First-principles data

1. MgAg₃ZnGa (P2₁/m): WC DOS within ~0.4 eV of EF 0.274 states/eV per atom
2. Co₅NiCu₄ (P3m1): v2-sregTM DOS within ~0.4 eV of EF 0.777 states/eV per atom, spin polarization ratio near the Fermi energy -58.46 %, highest spin moment of any atom 1.724 μB
3. CaZn (Cmcm), neutral C interstitial, 24-atom cell: r²SCAN DOS within ~0.4 eV of EF 0.645 states/eV per atom
4. Pt₂Sn₃ (P6₃/mmc), Cd_{Sn} (10-fold site), 4.17% Cd: r²SCAN+SOC DOS within ~0.4 eV of EF 0.311 states/eV per atom